{"formula": "half-Heusler TiIrAs", "xc": "DFT (r2SCAN)", "longitudinal wave velocity of the polycrystalline aggregate [km s⁻¹]": 5.235, "speed of sound (shear waves, polycrystal) [km s⁻¹]": 2.619, "θD from elastic constants [K]": 339.1}